First-principles data

Task: estimate the r²SCAN+rVV10 result for a neutral As atom on Si's site in H-terminated 4H-SiC(112̄0) (1.07 nm² cell).
Answer: mean length of the As atom's bonds to the host (in the top atomic layer) 2.07 Å, mean length of the As atom's bonds to the host (in the second atomic layer) 1.94 Å, mean length of the As atom's bonds to the host (in the third atomic layer) 1.94 Å, mean length of the As atom's bonds to the host (in the fourth atomic layer) 1.94 Å, mean length of the As atom's bonds to the host (in the fifth atomic layer) 1.94 Å and mean length of the As atom's bonds to the host (in the top atomic layer, without that site's H) 2.00 Å